Calculated properties

alpha-cristobalite SiO2 (101) surface carrying 4.9 × 10¹⁴ single silanols/cm², band of the rock of CH3 bonded to Si (the highest in wavenumber of 3 such; 3 modes per cell) at the reacting site before the step O-SiMe3* + WF6 → O-WF5* + SiMe3F (earlier: SiMe3(NMe2) binds at O-H and loses NMe2 as HNMe2), 1.6 nm² cell by rev-vdW-DF2 (remark: not checked against measurements) => infrared intensity per cell for polarization perpendicular to the surface 17 km/mol
GaAlAs2:Si (P-4m2, [Si] = 6.8×10²⁰ cm⁻³, 6.25% of Al sites), ordered alloy, periodic array of neutral dopants, at the undoped r2SCAN lattice, no spin-orbit coupling by LAK on r2SCAN geometries (remark: not checked against measurements) => number of free electrons donated by each dopant atom 1
HfO2(-111) (monoclinic phase), bare surface modified by O → S exchange at 6.9 nm⁻², recoil ejection of Hf from the surface, kick along the outward normal to the Hf atom, which has 5 Hf-S bonds to the surface and lies 1.21 Å below the highest atom, 1.31 nm² cell at 0 K by r2SCAN molecular dynamics (remark: not checked against measurements) => estimated outward kinetic energy E_k retained by HfS3 after ejection by a recoil of 16.09 eV 0.31 eV, estimated outward kinetic energy E_k retained by HfS3 after ejection by a recoil of 16.97 eV 0.80 eV, estimated outward kinetic energy E_k retained by HfS3 after ejection by a recoil of 23.3 eV 6.85 eV
Ga-Zn-O in the amorphous phase (Ga:Zn at. ratio 1:5), Zn atom (bonded to 4 O; 1.98 Å from the defect) at an O vacancy holding one H (charge +1; as H on metal; the missing O was bonded to 1 Ga and 3 Zn; nearest metals Zn at 1.9 Å, Ga at 2.0 Å, Zn at 2.0 Å, Zn at 2.4 Å and Zn at 3.1 Å) by r2SCAN meta-GGA (remark: such values missed their lab check; a learned potential made the glass; the sign means little, as η is near 1) => ⁶⁷Zn quadrupolar coupling constant C_Q -19.7 MHz, electric-field-gradient (EFG) asymmetry η 0.98
interstitial H near the interface of SiO2 on relaxed Si0.25Ge0.75(001), 8.6 Å into the Si0.25Ge0.75 from interface 1, bonded to 1 Ge + 1 Si at charge +1, bonded to 1 Si at charge -1, Fermi level at the VBM of Si0.25Ge0.75, against H2 molecules by r2SCAN meta-GGA (remark: one site in one model; not checked against measurements) => formation energy, charge state +1 1.28 eV, formation energy, charge state 0 1.65 eV, formation energy, charge state -1 1.57 eV
amorphous In-Ga-Zn oxide (In:Ga:Zn = 1:4:1), Ga atom (bonded to 5 O at 1.87 to 1.95 Å), defect-free, quenched sample 4 by HSE06 on r2SCAN geometries (remark: such values missed their lab check; a learned potential made the glass) => ⁷¹Ga C_Q 24.1 MHz
CH3* on N(CH3)2-precovered Si-terminated t-MoSi2(112) (4.0 N(CH3)2 per nm²), 1.24 nm² cell by r2SCAN+rVV10//rev-vdW-DF2 (remark: the same calculation in rev-vdW-DF2 missed its lab check on clean surfaces) => E_ad (negative = bound) -2.34 eV, weakening of adsorption relative to the clean surface (positive if weaker) 0.46 eV
SiClI3* dissociation to SiClI2* and I* on NiSi(010) with mixed Ni/Si termination (indexed with b < a < c) by RPBE//rev-vdW-DF2 (remark: it probably has a faster way to split; no saddle, as the path falls straight to the products; a reactant or product has no intact minimum) => apparent barrier along the proposed path, referenced to the gas-phase reactant 0.18 eV
In-Zn-O in the amorphous phase (In:Zn at. ratio 2:1), O atom (bonded to 4 In; 3.32 Å from the defect) at an O vacancy (charge 0; the missing O was bonded to 3 In; nearest metals In at 1.6 Å, In at 2.0 Å, In at 2.1 Å, Zn at 3.6 Å and Zn at 3.6 Å) by LAK on r2SCAN geometries (remark: such values missed their lab check; a learned potential made the glass) => C_Q(¹⁷O) 1.95 MHz
the reaction SiH3N(CH3)2* → N(CH3)2* + SiH3* on Si-terminated C54-TiSi2(111) precovered with 3.7 N(CH3)2 per nm², 1.36 nm² cell by harmonic transition-state theory on rev-vdW-DF2 (remark: this method missed its lab check on clean surfaces' barriers; the layer rearranges into a higher form than its reference, and a lower one may exist; the barrier may be far too high, as the top wasn't joined to the reactant; no saddle, as the path falls straight to the products; may be too fast, as any rise to the separated fragments isn't counted) => log₁₀ of the reaction probability per gas-surface collision at 300 °C, without blocking by the layer -12.9
lone Ta adatom on stepped Os(0001) at the B step (triangular microfacet) by RPBE (remark: the same calculation in r2SCAN+rVV10 missed its lab check on barriers) => migration barrier on the upper terrace, by hopping 0.598 eV, step-edge diffusion barrier (hopping along the step's foot) 0.856 eV, E_hop for descent over the step (from the upper edge) 1.054 eV, Ehrlich–Schwoebel barrier for hopping (step-descent saddle energy minus terrace saddle energy) 0.625 eV, step-descent barrier by exchange, from the upper step edge 1.071 eV, Schwoebel barrier for exchange at the step edge (descent saddle less terrace saddle) 0.642 eV
wurtzite AlN (P63mc), P on Al's site, net spin 0 μB at charge 0 and 1 μB at charge -1 by HISS (remark: one charge is never the lowest (negative U)) => ΔQ in the one-dimensional configuration coordinate diagram (0/-1) 3.34 amu^½ Å, max. atomic displacement, 0/-1 0.50 Å
amorphous In-Zn oxide (In:Zn = 1:5), O atom (bonded to 1 In and 3 Zn; 2.96 Å from the defect) (the lower in shift of 2 such) at an O vacancy (charge +2; the missing O was bonded to 2 In and 2 Zn; nearest metals Zn at 2.3 Å, Zn at 2.4 Å, In at 2.4 Å, In at 2.7 Å and Zn at 2.9 Å) by r2SCAN meta-GGA (remark: not checked against measurements; a learned potential made the glass; without the cell's charged background, about 0.2 eV higher per unit of positive charge; with the core hole its sign may differ) => initial-state chemical shift of the O 1s binding energy from its mean in the defect-free film 0.03 eV, initial-state oxygen 1s core-electron binding energy minus that of the same atom without the defect 0.20 eV
ZB GaAs, tin atom occupying a gallium lattice site paired with arsenic on the gallium site, charge 0, spin 1/2, about Cs symmetry, nucleus: Sn with 4 As at 2.57 to 2.61 Å, part of the defect, 4.87 Å from the atom with the most spin by r2SCAN on HSE06 geometries (remark: rough, as it's sensitive to the k-mesh; the isotropic part lacks core polarization) => Fermi contact term of the ¹¹⁹Sn hyperfine interaction 2.32 MHz, anisotropic ¹¹⁹Sn hyperfine coupling constant b (A∥ = a + 2b) -3.30 MHz
a-In–Ga–Zn–O with cation ratio In:Ga:Zn = 2:1:3, O atom (bonded to 2 In and 2 Zn; 2.61 Å from the defect) at an O vacancy holding two H (charge +2; as one H on metal and a hydroxyl; the missing O was bonded to 3 In and 1 Zn; nearest metals In at 2.1 Å, In at 2.1 Å, Zn at 2.5 Å, In at 2.6 Å and Zn at 3.2 Å) by r2SCAN meta-GGA (remark: not checked against measurements; a learned potential made the glass; without the cell's charged background, about 0.2 eV higher per unit of positive charge; with the core hole its sign may differ) => initial-state chemical shift of the O 1s binding energy from its mean in the defect-free film 0.10 eV, initial-state oxygen 1s core-electron binding energy minus that of the same atom without the defect 0.35 eV
NbN (P-6m2), Be(i) migration by r2SCAN meta-GGA => Bader charge of Be in the lowest-energy configuration 1.17 e, Be magnetic moment in the lowest-energy configuration 0 μ_B, relaxation volume in the lowest-energy state 6.6 Å3, shortest Be-N distance in the lowest-energy state 1.67 Å
attack of H3PO4(aq) that breaks the Si–N bond of Si(NH2)3-NH2 (a cluster representing silicon nitride), 2 further explicit waters, etchant at 1 mol/L, associative path by LC-ωPBE-D3(BJ)/SMD//B3LYP-D4 (remark: this method missed its lab check; the change with temperature is unreliable; ωB97M-V's Si-N barriers are far below those from measured etch rates) => log10 of the pseudo-first-order Eyring rate constant per bond in s⁻¹ at 80 °C and 1 mol/L etchant 5.3, log10 of the pseudo-first-order Eyring rate constant per bond in s⁻¹ at 160 °C and 1 mol/L etchant 7.0
a 5-layer stack of MoS2 in AbA CaC BcB CaC AcA stacking, sites lettered from the bottom, anions in capitals by optB86b-vdW (remark: not checked against measurements; this method probably binds layers somewhat too strongly) => binding energy per interface between layers 25.26 meV/Å^2
CH3C(CH2)O* dissociation to CH3C(CH)O* + H* at the (111) surface of platinum by optB88-vdW//rev-vdW-DF2 (remark: not checked against measurements) => ΔE of reaction with adsorbates at infinite separation -0.05 eV
interstitial H in the subsurface of Sc-terminated ScSi(010), axes c < a < b, the most weakly bound atom of an adsorbed layer of 10.3 H atoms/nm² (6 per cell), with the others left on the surface, most stable site up to 2.15 Å deep by rev-vdW-DF2 => H vib. freq. (fixed host, min. of 3 modes) 610 cm^-1, H vib. freq. (fixed host, 2nd highest of 3 modes) 1074 cm^-1, largest of the three hydrogen vibration frequencies in the rigid-lattice approximation 1225 cm^-1
a-In–Ga–Zn–O with cation ratio In:Ga:Zn = 5:1:3, O atom (bonded to 3 In and 1 Zn; to 4 In without the defect; 3.66 Å from the defect) at interstitial H (charge +1; as a hydroxyl; nearest metals Zn at 2.6 Å, In at 2.6 Å, In at 2.7 Å, In at 2.7 Å and In at 2.8 Å) by r2SCAN meta-GGA (remark: such values missed their lab check; a learned potential made the glass; the sign means little, as η is near 1) => C_Q(¹⁷O) 2.60 MHz, electric-field-gradient (EFG) asymmetry η 0.91
Mg substitution for Ni at the coincidence-lattice interface between NiAl(110) and O-terminated α-quartz SiO2(0001), most stable site, one solute atom per 1.74 nm², matched at 15:8 surface cells, rotated by 30°, SiO2 strained by 2.9% and 0.8% by r2SCAN meta-GGA (remark: an idealized interface, with no sites tried inside the SiO2; the partner has distorted) => shortest Mg–O interatomic distance involving the solute 1.94 Å, shortest Mg–Ni interatomic distance involving the solute 2.66 Å, Bader charge of solute Mg 1.70 e, magnesium solute atomic volume from Voronoi analysis 15.4 Å3
single Au adatom at an A step (with a square microfacet) of Rh(111) by RPBE (remark: the same calculation in r2SCAN+rVV10 missed its lab check on metal adatoms) => adatom adsorption energy at the lower step edge, referenced to the isolated atom (negative if bound) -2.968 eV
reaction Cu(dmap)* → Cu(CH3N(CH3)CH2C(CH3)O)* + H* on Al/Cu-terminated η2-CuAl(001) (axes b < c < a), dmap: 1-dimethylamino-2-propoxide by optB88-vdW//rev-vdW-DF2 (remark: the same calculation in rev-vdW-DF2 missed its lab check; the barrier may be too low, as DFT didn't follow the whole path) => forward activation barrier from the adsorbed reactant 1.45 eV